DFT results

Si-I, Re_i, charge -1, spin 1, about Td symmetry, nucleus: Si with 4 Si at 2.35 to 2.38 Å and 1 Re at 2.71 Å, 2.71 Å from the atom with the most spin, mean of 6 alike by HSE06 (remark: sensitive to the k-mesh) → net spin within the atom's Voronoi cell 0.009 electrons, spin-up minus spin-down s occupation in the atom's PAW sphere -0.003 electrons, site-projected net spin of p character (PAW sphere) -0.012 electrons, d-orbital spin population in the atom's PAW sphere 0.008 electrons
β-Si3N4, V_N, charge +2, spin 1/2, on the N site with 3 Si at a mean 1.73 Å, about Cs symmetry, nucleus: Si with 3 N at 1.68 Å, 3.49 Å from the atom with the most spin by HSE06 (remark: this charge is never the stable one) → net spin within the atom's Voronoi cell 0.207 electrons, spin-up minus spin-down s occupation in the atom's PAW sphere 0.010 electrons, site-projected net spin of p character (PAW sphere) 0.035 electrons, d-orbital spin population in the atom's PAW sphere 0.011 electrons
4H-SiC in P63mc, O on C's site next to O on C's site, 4H polytype, charge -1, spin 1/2, on the hexagonal site of C and the hexagonal site of C, about C1 symmetry, nucleus: Si with 3 C at 1.90 to 1.95 Å, 2.98 Å from the atom with the most spin by HSE06 → net spin within the atom's Voronoi cell 0.106 electrons, spin-up minus spin-down s occupation in the atom's PAW sphere 0.017 electrons, site-projected net spin of p character (PAW sphere) 0.033 electrons, d-orbital spin population in the atom's PAW sphere 0.003 electrons
monoclinic HfO2, H_i, charge 0, spin 1/2, about C1 symmetry, nucleus: Hf with 7 O at 2.05 to 2.26 Å and 1 H at 2.13 Å, 2.13 Å from the atom with the most spin by PBEsol on HSE06 geometries (remark: this charge is never the stable one) → net spin within the atom's Voronoi cell 0.057 electrons